Calculated properties

rhombohedral Hf3B2N2 (R3m)
functional: DFT-r2SCAN
magnetic moment per atom: 0.00 Bohr magnetons per atom